Within PBEsol0, AlGaGe2O7 [Cc, monoclinic] (remark: doubtful: it includes the strain energy of another functional's geometry) is found to have an energy of mixing from Al2Ge2O7 and Ga2Ge2O7 in the C2/c structure of 1.045 meV/atom.